Computed values

| Compound | Space group | Method | Electron mass (along b) [m_e] | Electron mass (at 3° from a) [m_e] |
|---|---|---|---|---|
| Ca₂Cl₂O₂ | C2/m | r2SCAN+rVV10 | 0.45 | 33 |